[AM05] ordered W₀.₈₇₅Mo₀.₁₂₅ (C2/m, no. 12), +1.2% equibiaxial strain in (001): calculated band gap = 0.00 eV
[HSEsol] benitoite-type BaZrSi₃O₉, lattice parameters set to BaTiSi₃O₉ values: calculated band gap = 6.54 eV
[PBE+D3] PbHg4S5 (Imm2), -1% biaxial strain in the (100) plane: calculated band gap = 0.67 eV
[HSE06@PBE] Li₂PtF₆ (P4₂/mnm, no. 136): calculated band gap = 4.72 eV
[WC] SnHfSiO6 (P2): calculated band gap = 3.40 eV
[PBE+SOC] Cd₃Al (P4/mmm, no. 123), lattice parameters set to Ga₃Al values: calculated band gap = 0.00 eV
[PBE+D3(BJ)] MgZn2Te3 (P3m1): calculated band gap = 1.22 eV
[r²SCAN0] PbGe2Si3N8 (Pm): calculated band gap = 3.53 eV
[SCAN] BaSrZr₂Se₆ (P6̄m2, no. 187): calculated band gap = 0.00 eV
[HSE06@PBE] GaAl3Sb4 (Cm): calculated band gap = 1.33 eV
[HSE] Pb6Sn2Se3Te5 (Amm2), +1% biaxial strain in the (001) plane (remark: doubtful: the step to a band edge, which was taken from another method's bands, may not hold here): calculated band gap = 0.00 eV
[GGA-PBEsol] RuCo₂NiSi₈ (P2/m, no. 10), +0.5% equibiaxial strain in (001): calculated band gap = 0.00 eV
[GGA-PBE] TaWTiN₃ (Cm, no. 8): calculated band gap = 0.00 eV
[PBE0@PBE] Hf2SnSiO8 (I-4m2): calculated band gap = 6.13 eV
[WC] hexagonal Gd2O3 (P-3m1): calculated band gap = 2.86 eV [measured: Gd2O3 (Ia-3): band gap = 5.3 eV (approximate)]
[LDA] Zr₂W (Cmmm, no. 65): calculated band gap = 0.00 eV
[GGA-PBEsol] CsBaClI₂ (Pmmm, no. 47): calculated band gap = 3.46 eV
[GGA-PBEsol] Ta₂NbWRu₄ (P4mm, no. 99), 4 GPa: calculated band gap = 0.00 eV
[GGA-PBEsol] Ga₃Al₂P₂Sb₃ (Cm, no. 8), lattice parameters set to Ga₃Al₂As₂Sb₃ values: calculated band gap = 0.20 eV
[HSE06@PBE] MgSnO2 (Pm): calculated band gap = 2.21 eV
[GGA-PBE] Sn₂GeTe₃ (P3̄m1, no. 164): calculated band gap = 0.19 eV
[LDA] NaBiO₂ (P4mm, no. 99) (remark: doubtful: it relaxed to a cell whose proportions differ from the given one's by over 8%): calculated band gap = 0.87 eV
[r²SCAN] Ni6GaSi (P4/mmm), -1% uniaxial strain along [110]: calculated band gap = 0.00 eV
[HSE06@PBE] Sn₃GeSi₂N₈ (Pm, no. 6): calculated band gap = 2.29 eV